DFT results

product complex of the vapor-phase ligand redistribution W(CH<sub>3</sub>)Cl<sub>4</sub> + Al(CH<sub>3</sub>)<sub>3</sub> → W(CH<sub>3</sub>)<sub>2</sub>Cl<sub>3</sub> + Al(CH<sub>3</sub>)<sub>2</sub>Cl, spin-1/2 state; ωB97X-D3(BJ); W–Cl distance (bond broken in the reaction): 2.54 Å; Mayer bond order of the W–Cl bond broken in the reaction: 0.55; Al–C distance (bond broken in the reaction): 3.39 Å; Mayer bond order of the Al–C bond broken in the reaction: 0.00; W–C distance (bond formed in the reaction): 2.11 Å; W-C Mayer bond order (bond formed by the reaction): 1.15
reactant-side complex (WCl<sub>5</sub> + Si(OSiH<sub>3</sub>)<sub>3</sub> → WCl<sub>4</sub> + SiCl(OSiH<sub>3</sub>)<sub>3</sub>, gas phase), triplet; second reactant: a molecular model of an E′ centre, which is a threefold Si with an unpaired electron; surface modeled: silica; ωB97X-D3(BJ); W–Cl distance (bond broken in the reaction): 2.33 Å; Mayer bond order of the W–Cl bond broken in the reaction: 0.98; Si–Cl distance (bond formed in the reaction): 3.36 Å; Si-Cl Mayer bond order (bond formed by the reaction): 0.04
vapor-phase conversion of W(CH<sub>3</sub>)Cl<sub>4</sub> and Al(CH<sub>3</sub>)<sub>3</sub> into W(CH<sub>3</sub>)<sub>2</sub>Cl<sub>3</sub> and Al(CH<sub>3</sub>)<sub>2</sub>Cl by exchange of ligands; ωB97X-D3(BJ); reacting W-Cl bond length in reactant 1: 2.24 Å; Mayer bond index for the W-Cl bond that reacts in the first reactant: 1.20; Hirshfeld atomic charge on tungsten in reactant 1: 0.53 e; second reactant's reacting Al–C bond length: 1.96 Å; Mayer bond index for the Al-C bond that reacts in the second reactant: 1.05; Hirshfeld partial charge on the Al atom of the second reactant: 0.59 e
transition state for the gas-phase protolysis reaction W(NH<sub>2</sub>)Cl<sub>5</sub> + NH<sub>3</sub> → W(NH<sub>2</sub>)<sub>2</sub>Cl<sub>4</sub> + HCl, singlet pathway; ωB97X-D3(BJ); length of the breaking W–Cl bond: 3.44 Å; Mayer bond index of the breaking W···Cl bond: 0.27; length of the breaking H–N bond: 1.28 Å; Mayer bond index of the breaking H···N bond: 0.40; d(W–N) of the forming bond: 2.10 Å; BO_Mayer(W–N) of the forming bond: 0.85
product complex of the vapor-phase ligand redistribution WO<sub>2</sub>(CH<sub>3</sub>)Cl + Al(CH<sub>3</sub>)<sub>3</sub> → WO<sub>2</sub>(CH<sub>3</sub>)<sub>2</sub> + Al(CH<sub>3</sub>)<sub>2</sub>Cl, S = 0; ωB97X-D3(BJ); W–Cl distance (bond broken in the reaction): 2.67 Å; Mayer bond order of the W–Cl bond broken in the reaction: 0.43; Al–C distance (bond broken in the reaction): 4.09 Å; Mayer bond order of the Al–C bond broken in the reaction: 0.00; W–C distance (bond formed in the reaction): 2.10 Å; W-C Mayer bond order (bond formed by the reaction): 1.12
product complex of the vapor-phase ligand redistribution WO(CH<sub>3</sub>)<sub>3</sub>Cl + Al(CH<sub>3</sub>)<sub>3</sub> → WO(CH<sub>3</sub>)<sub>4</sub> + Al(CH<sub>3</sub>)<sub>2</sub>Cl, S = 0; ωB97X-V; W–Cl distance (bond broken in the reaction): 2.73 Å; Mayer bond order of the W–Cl bond broken in the reaction: 0.40; Al–C distance (bond broken in the reaction): 4.66 Å; Mayer bond order of the Al–C bond broken in the reaction: 0.00; W–C distance (bond formed in the reaction): 2.16 Å; W-C Mayer bond order (bond formed by the reaction): 1.04
intermediate of the gas-phase ligand exchange WO2Cl2 + Al(N(CH3)2)3 → WO2(N(CH3)2)Cl + Al(N(CH3)2)2Cl, spin multiplicity 1, containing both the breaking and the forming bonds; ωB97X-D3(BJ); W–Cl distance (bond broken in the reaction): 2.60 Å; Mayer bond order of the W–Cl bond broken in the reaction: 0.47; Al–N distance (bond broken in the reaction): 1.97 Å; Mayer bond order of the Al–N bond broken in the reaction: 0.59; W–N distance (bond formed in the reaction): 2.11 Å; W-N Mayer bond order (bond formed by the reaction): 0.70
product complex of the vapor-phase ligand redistribution WHCl<sub>5</sub> + AlH<sub>3</sub> → WH<sub>2</sub>Cl<sub>4</sub> + AlH<sub>2</sub>Cl, S = 0; ωB97X-D3(BJ); W–Cl distance (bond broken in the reaction): 2.56 Å; Mayer bond order of the W–Cl bond broken in the reaction: 0.50; Al–H distance (bond broken in the reaction): 2.58 Å; Mayer bond order of the Al–H bond broken in the reaction: 0.00; W–H distance (bond formed in the reaction): 1.68 Å; W-H Mayer bond order (bond formed by the reaction): 0.79